Computed values

Task: estimate the HSE06 result for Li2CuI3 in Cmc21.
Answer: calculated band gap 4.12 eV

Task: estimate the r2SCAN result for BaCH4 in Pnma.
Answer: net magnetization 0.00 μB per atom

Q: What does r2SCAN give for Y7GdSi8O28 in #1?
A: The volume is 12.9 Å3/atom.

Q: What does r2SCAN give for PdY in #63?
A: The modulus of rigidity (G) is 28 GPa and the E is 77 GPa.

Task: estimate the r2SCAN result for TiLaNaO4 in #129.
Answer: volume 13.2 Å3/atom

Task: estimate the r2SCAN result for Ru7Ba8O24 in #166.
Answer: heat of formation -2.07 eV/atom

Q: What does r2SCAN give for CaNi35Zn44 in P-1?
A: The compression modulus is 135 GPa.

Task: estimate the r2SCAN+rVV10 result for Ag33Rb4 in #147.
Answer: volume 24.5 Å3/atom